gas-phase bond fission of WH2Cl2 yielding WHCl2 + H
functional: B2GP-PLYP-D3(BJ)//ωB97X-D3(BJ)
remark: not checked against measurements
bond dissociation energy D_0: 2.88 eV

amorphous oxide of In and Zn in the atomic ratio 1:5, O atom (neighbours Zn at 1.90 Å (which has 4 O), Zn at 2.00 Å (4 O), Zn at 2.00 Å (3 O), In at 2.37 Å (6 O); 3.14 Å from the defect) at interstitial H (charge -1; as H on metal; nearest metals Zn at 1.7 Å, Zn at 1.9 Å, Zn at 2.3 Å, Zn at 2.6 Å and Zn at 3.1 Å)
functional: LAK ΔSCF on r2SCAN geometries
remark: not checked against measurements; a learned potential made the glass; usually not the lowest form at this charge; without the cell's charged background, about 0.2 eV higher per unit of positive charge
O 1s XPS binding energy shift vs. the mean over O atoms in the defect-free film: 0.13 eV

gas-phase reaction CoOF⁻ → CoF⁻ + O
functional: ωB97M-V//ωB97X-D3(BJ)
remark: not checked against measurements; unsure, as CCSD(T) disagrees
fragmentation energy at 0 K: 5.48 eV

gas-phase reaction Al(CH2CHCH2)(C2H5)2 → Al(CH2CHCH2) + CH3CH2CH2CH3
functional: PBE0-D3(BJ)
remark: not checked against measurements
heat of reaction, ΔH, at 298 K: 101.1 kJ mol⁻¹
molar reaction entropy at 298 K, 1 bar: 146 J/(mol K)

a-InGaZnO (In:Ga:Zn = 5:1:6), O atom (bonded to 1 In and 2 Zn at 1.92 to 2.09 Å), quenched sample no. 1, free of defects
functional: LAK on r2SCAN geometries
remark: such values missed their lab check; a learned potential made the glass
NQCC C_Q for ¹⁷O: 3.64 MHz

second transition state in the aqueous cleavage of the Si-N bond of Si(NH2)3-NHSi(NH2)3 (a cluster model of silicon nitride) by F⁻, 3 further explicit waters, etchant at 1 mol/L, associative path; at this point: H transfer
functional: B3LYP-D4/C-PCM
Si–N_LG distance (LG: leaving group): 1.950 Å
abs(ν_imag): 1014 cm-1

calcium- and silicon-codoped wurtzite AlN, with 25% and 25% of cation sites occupied, respectively, fully relaxed, single Al24Ca12Si12N48 SQS, single domain
functional: r2SCAN+rVV10
remark: functionals disagree widely
clamped-ion e33: -0.45 C/m2
internal-strain contribution to the piezoelectric constant e33: 1.45 C/m2

gas-phase reaction CHFI⁻ → CHI + F⁻
functional: ωB97M-V//ωB97X-D3(BJ)
remark: not checked against measurements; a ground state's spin is unsure
fragmentation energy at 0 K: 3.10 eV

3C polytype of SiC (F-43m) in which phosphorus substitutes for 1.56% of the carbon atoms (7.6×10²⁰ dopants per cm³), periodically doped with neutral impurities, r2SCAN cell parameters from before doping, excluding SOC
functional: r2SCAN
remark: the same calculation in HSE06 missed its lab check
computed E_g(charged) − E_g(neutral) for the undoped host with as many extra electrons in jellium: -0.006 eV
electron optical effective mass (undoped host, same electron concentration, jellium background): 0.343 m_e
bare plasma frequency ω_p of the dopant-free host with equally many electrons in jellium: 1.74 eV

(001)-cut slab of θ-Al2O3 (C2/m) with 4 cationic layers and vacuum on both sides, 11.8 x 2.9 x 5.6 Å reference cell for hkl, uncovered surfaces
functional: HSE06 on r2SCAN+rVV10 geometries
remark: not checked against measurements; it may have no barrier to the lower form; only metastable; the k-mesh can miss a band edge
ionization energy averaged over both surfaces: 8.58 eV
χ (mean of both faces): 3.01 eV
computed energy band gap (counting any surface states): 5.56 eV

AlN(10-10) with NH2 and H coadsorbed on all surface Al and N sites, respectively (one per site), reaction N-AlMeCl* + NH2 → N-AlCl(CH2)* + NH3 (hydrogen abstraction by a radical; following N-H* + AlMe2Cl → N-AlMeCl* + CH4; the grafted Al is bonded to one N and one NH2 of the surface), A_cell = 0.93 nm²
functional: HSE06-D3(BJ)//r2SCAN+rVV10
remark: not checked against measurements; no other adsorption site was searched
adsorption energy prior to reaction (negative values indicate binding): -0.21 eV

Zn(hfac) adsorbed on Ir(111), hfac: hexafluoroacetylacetonate
functional: rev-vdW-DF2
maximum C-F bond length within the adsorbate: 1.36 Å